- ZnCdSb2O7 in Imma: DFT (r2SCAN) electron effective mass m* 0.23 mₑ
- HfSeS in P-3m1, +3% biaxial strain in the (0001) plane: PBE+D3(BJ) electron effective mass m* 0.60 mₑ
- alpha-silicon nitride, +1.6% biaxial strain in the (11-20) plane: GFN1-xTB (tight binding) electron effective mass m* 0.89 mₑ [measured: Si3N4 (amorphous): electron mass = 0.5 m_e (film, approximate value)]
- LiLu4AlSe8 in F-43m, +2.4% biaxial strain in the (110) plane: DFT-PBEsol electron effective mass m* 0.25 mₑ
- InSc2AlO6 in R3, +0.5% biaxial strain in the (0001) plane: DFT (LDA) electron effective mass m* 0.49 mₑ
- Si2GeN4 in P21/m, +2% uniaxial strain along [010], other dimensions held: GFN1-xTB (tight binding) electron effective mass m* 0.97 mₑ
- InGa3Al2N6 in P3m1: DFT-PBEsol electron effective mass m* 0.20 mₑ
- InScO3 in R3m: DFT (LDA) electron effective mass m* 0.29 mₑ
- ordered GaP0.5As0.5 in Cm, -3% biaxial strain in the (100) plane, other dimensions held: DFT-PBEsol electron effective mass m* 0.35 mₑ
- NbSe2Br2 in C2/m, +3.6% biaxial strain in the (001) plane: DFT-PBE electron effective mass m* 0.57 mₑ
- TaNbO5 in P2/m: DFT (r2SCAN) electron effective mass m* 1.47 mₑ
- PbMgSe2 in R3m: DFT (LDA) electron effective mass m* 0.29 mₑ